First-principles data

crystal & system & functional & remark & initial-state Zn 1s binding-energy shift (relative to its element's mean in the defect-free film) [eV] & initial-state Zn 1s binding-energy shift (relative to the same atom without the defect) [eV] \\
\hline
low-density amorphous InGaZnO$_4$ (4.75 g/cm³) & Zn atom (bonded to 5 O; 2.93 Å from the defect) at interstitial H (charge -1; as H on metal; nearest metals Ga at 1.6 Å, In at 2.9 Å, Zn at 2.9 Å, In at 3.1 Å and Zn at 3.1 Å) & DFT-r2SCAN & not checked against measurements; a learned potential made the glass; the structure isn't a minimum in HSE06; usually not the lowest form at this charge; includes a lasting rearrangement of the glass; without the cell's charged background, about 0.2 eV higher per unit of positive charge; with the core hole its sign may differ & -0.34 & -0.06 \\